DFT results

formula	space group	system	functional	remark	result
CaPb₃F₈	Pm3̄m, cubic	-	r²SCAN	-	electron effective mass 1.90 m0
Mn₂Fe₂InGa₃	Fmmm, orthorhombic	-	PBEsol	not the ground state	mean atomic volume 13.4 Å3/atom
Sc₅Ir	C2/m, monoclinic	-	r²SCAN	without LO-TO splitting	maximum zone-center phonon frequency (no LO-TO splitting) 263 cm^-1
CaNi3Al2	P6/mmm	at 4 GPa	LDA	-	mean atomic volume 13.8 Å3/atom